DFT results

In experiments on In2Te3 (sphalerite, high-temperature, F-43m), the band gap is 1.0 eV (298 K, approximate). orthorhombic In2Te3 (space group Pmmn) was studied in HSE06, where its theoretical VBM–CBM gap equals 0.76 eV.
monoclinic BeK2O2 (space group P2_1/c) was studied in HSE06, where its theoretical VBM–CBM gap equals 4.77 eV.
Within r2SCAN, from the optical spectrum, trigonal Be2Ni3Si4 (space group P-3m1) is found to have a free-carrier plasma frequency ωp of 7.29 eV.
trigonal Sn3SeI2Br2 (space group P-3m1) was studied in r2SCAN+rVV10, where its mass per unit volume equals 5.12 g/cm³, its energy relative to the most stable decomposition products equals 48 meV atom⁻¹ and its cohesive energy equals 2.96 eV/atom.
rhombohedral Mg2NaKH3F3 (space group R-3m) was studied in r2SCAN+rVV10, where its energy relative to the most stable decomposition products equals 38 meV atom⁻¹.
ilmenite-type VMnO3 (space group P-1) was studied in r2SCAN+U, where its average volume per atom equals 10.6 Å^3/atom.
monoclinic SnGaSr2N (space group P2_1/m) was studied in r2SCAN+rVV10, where its average volume per atom equals 25.3 Å^3/atom.
Within HSE06, rhombohedral BiCs3TeO6 (space group R3m) is found to have a theoretical direct band gap of 2.90 eV, a mass per unit volume of 5.86 g/cm³ and an energy relative to the most stable decomposition products of 178 meV atom⁻¹.